DFT results

At the rev-vdW-DF2//r²SCAN+rVV10 level, RuCp2 adsorbed on amorphous Si3N4 with 4.3 F and 4.3 NH per nm² (0.86 intact molecules per nm²) (remark: not checked against measurements; one small patch, and a learned potential made the glass; the surface is metastable, as it has a lower form) shows an adsorption energy (negative if bound) of -0.56 eV.
According to r²SCAN+rVV10//rev-vdW-DF2, CH3CH(CH3)OH on the (0001) surface of ruthenium precovered with 5.9 CH3 species per nm² (in-plane cell area 1.02 nm²) (remark: the same calculation in rev-vdW-DF2 missed its lab check on clean surfaces) has an adsorption energy (negative if bound) of -0.70 eV and a change in adsorption energy from the clean surface (positive if weaker) of 0.40 eV.
According to ωB97M-V//r²SCAN+rVV10, B2H6 adsorption on clean P4_2/mnm SnO2(110) (0.78 intact molecules per nm²) (remark: not checked against measurements; depends on the slab's thickness; at best metastable, as a reacted form is lower in r2SCAN+rVV10) has an adsorption energy (negative if bound) of -0.86 eV.
At the optB88-vdW//rev-vdW-DF2 level, CH3CCH surface species on a NiAl(100) slab with aluminum termination (remark: the same calculation in rev-vdW-DF2 missed its lab check) shows an adsorption energy (negative if bound) of -2.94 eV and a formation energy (against CH4(g) and H2(g)) of 1.83 eV.
At the optB88-vdW//rev-vdW-DF2 level, N2 adsorbed on the Rh(100) surface (remark: the same calculation in rev-vdW-DF2 missed its lab check) shows an adsorption energy (negative if bound) of -0.65 eV and a formation energy (against NH3(g) and H2(g)) of 0.90 eV.
At the RPBE-D3//r²SCAN+rVV10 level, HNMe2 adsorbed on GaN(10-10), with one OH on each top Ga and one H on each top N (coverage 1.01 per nm², intact) (remark: not checked against measurements) shows an adsorption energy (negative if bound) of -0.65 eV.
At the optB88-vdW//rev-vdW-DF2 level, SiI2 adsorbed on Mo/Si-terminated tetragonal MoSi2(110) (remark: the same calculation in rev-vdW-DF2 missed its lab check; some starts fell apart, so it may be short-lived) shows an adsorption energy (negative if bound) of -3.28 eV and a formation energy (against HI(g), SiH4(g) and H2(g)) of -3.41 eV.
According to HSE06-D3//r²SCAN+rVV10, O2/α-cristobalite SiO2(101) with 4.9 OCH3 nm⁻² (0.61 intact molecules per nm²) (remark: not checked against measurements; at best metastable, as a reacted form is lower in r2SCAN+rVV10) has an adsorption energy (negative if bound) of -0.06 eV.
According to r²SCAN+rVV10//rev-vdW-DF2, MoBr4 adsorbed on Mo(110) precovered with 14.3 Al per nm² (1.12 nm² cell) (remark: the same calculation in rev-vdW-DF2 missed its lab check on clean surfaces; it may split as it lands) has an adsorption energy (negative if bound) of -3.91 eV.
At the HSE06-D3//r²SCAN+rVV10 level, C2H4 adsorbed on Cl-terminated Ge(100)-(2×1) with one Cl per dimer atom (0.78 intact molecules per nm²) (remark: not checked against measurements; at best metastable, as a reacted form is lower in r2SCAN+rVV10) shows an adsorption energy (negative if bound) of -0.18 eV.
According to RPBE//rev-vdW-DF2, Al(C2H5)3/Al3Ti(110) (Al termination, CH3CH(CH3)O precoverage 2.9 nm⁻²) (in-plane cell area 1.4 nm²) (remark: the same calculation in rev-vdW-DF2 missed its lab check on clean surfaces; an adsorbed state may be short-lived) has an adsorption energy (negative if bound) of 0.92 eV.
According to HSE06-D3//r²SCAN+rVV10, ClF3 adsorbed on bare wurtzite ZnO(10-10) (coverage 0.75 per nm², intact) (remark: not checked against measurements; at best metastable, as a reacted form is lower in r2SCAN+rVV10) has an adsorption energy (negative if bound) of -1.76 eV.